{"compound": "PdSeS", "space_group": "P212121", "system": "temperature: 300", "method": "Boltzmann equation in r2SCAN+rVV10", "r2SCAN BTE lattice thermal conductivity at 300 K, averaged over x, y and z [W/(m·K)]": 12.80, "minimum over directions of the lattice thermal conductivity κ_l at 300 K from r2SCAN Boltzmann transport [W/(m·K)]": 2.08, "fraction of the phonon thermal conductivity carried by interband tunneling at 300 K (r2SCAN BTE) [%]": 1}
{"compound": "YbBr2", "space_group": "Pbcn", "method": "Boltzmann equation in r2SCAN+rVV10", "r2SCAN BTE lattice thermal conductivity at 300 K, averaged over x, y and z [W/(m·K)]": 0.82}